r²SCAN+rVV10 predicts that ZnScInSe4 [P21/c] has an energy of formation of -1.2 eV per atom.